First-principles data

Compound & System & Theory & Remark & Result \\
\hline
gas-phase reaction Zn(iPr-amd)(C2H5) → ZnH(iPr-amd) + C2H4 & iPr-amd: N,N'-diisopropylacetamidinate & ωB97M(2)//PBE0-D3(BJ) & not checked against measurements & enthalpy change for the reaction at 298 K 101.1 kJ/mol \\
the gas-phase reaction WHCl5 → WCl4 + HCl & - & ωB97M(2)//PBE0-D3(BJ) & not checked against measurements & ΔH(298 K) of reaction -18.6 kJ/mol \\
homogeneous gas reaction in which MoCl$_{4}$ oxidatively adds N$_{2}$H$_{4}$ to afford Mo(NH$_{2}$)$_{2}$Cl$_{4}$ & - & PBE0-D3(BJ)//ωB97X-D3(BJ) & the same calculation in ωB97M-V missed its lab check on transition metals' reaction enthalpies; the path may end in a higher isomer of the product & molar reaction enthalpy Δ$_{r}$H at T = 298 K -69.6 kJ/mol \\
gas-phase reaction IrH(CO)4 → Ir(CO)4 + H & - & PBE0-D3(BJ) & not checked against measurements & enthalpy change for the reaction at 298 K 293.7 kJ/mol; ΔS$_{rxn}$ (298 K, 1 bar) 113 J/(mol K) \\
gas-phase abstraction Ru(chd)(CO)3 + OH → Ru(cyclo[CH2CHCHCHCHCH])(CO)3 + H2O & chd: 1,3-cyclohexadiene & r²SCAN-D4//ωB97X-D3(BJ) & the same calculation in ωB97M-V missed its lab check on transition metals' reaction enthalpies & molar reaction enthalpy Δ$_{r}$H at T = 298 K -133.2 kJ/mol \\
gas-phase conversion of Rh(acac)(cod) to Rh(SiH$_{3}$)$_{2}$(acac)(cod) via oxidative addition of Si$_{2}$H$_{6}$ & acac: acetylacetonate, cod: 1,5-cyclooctadiene & r²SCAN-D4//ωB97X-D3(BJ) & the same calculation in ωB97M-V missed its lab check on transition metals' reaction enthalpies & molar reaction enthalpy Δ$_{r}$H at T = 298 K -34.5 kJ/mol \\
gas-phase reaction IrF6 → IrF5 + F & - & ωB97M(2)//PBE0-D3(BJ) & not checked against measurements & enthalpy change for the reaction at 298 K 296.7 kJ/mol \\
gas-phase reaction WO2Br2 → WOBr2 + O & - & CCSD(T)//PBE0-D3(BJ) & not checked against measurements; a ground state's spin is unsure & enthalpy change for the reaction at 298 K 678.8 kJ/mol \\